First-principles data

Task: estimate the MACE-MPA-0 (machine-learned potential) result for CrTi6Sb2 (space group No. 38) (remark: doubtful: it relaxed to a cell whose proportions differ from the given one's by over 8%).
Answer: elastic constant C44 74.90 GPa, Poisson's ratio (Hill average) 0.320, longitudinal speed of sound in a polycrystal 5.381 km/s, transverse speed of sound in a polycrystal 2.771 km/s and elastic Debye temperature 355.3 K

Q: What does r2SCAN meta-GGA give for PbSn3Nb2 (space group No. 43)?
A: The density of states within about 0.4 eV of the Fermi level is 0.506 states/eV per atom.

Q: What does DFT-LDA give for C6H6F8O6 (space group No. 15) (at 2 gigapascals)?
A: The calculated band gap is 4.57 eV.

Q: What does GGA-PBEsol give for TiZrHf4N4O6 (space group No. 8) (at 4 gigapascals)?
A: The volume is 13.1 Å³ per atom.

Q: What does WC give for AlB2-type chromium diboride (space group No. 191)?
A: The net magnetic moment is 0.34 μB per atom.

Task: estimate the HSE06 hybrid DFT result for Zn3Pt5 (space group No. 65).
Answer: calculated band gap 0.00 eV

Q: What does r2SCAN meta-GGA give for ZrTi3Co2Pb2 (space group Pm)?
A: The mean distance from the Pb site to its 9 nearest neighbours is 2.898 Å.

Q: What does HSE06+D3 give for Sb4As2TeS3 (space group Cm) (-0.8% uniaxial strain along [010])?
A: The volume is 25.7 Å³ per atom.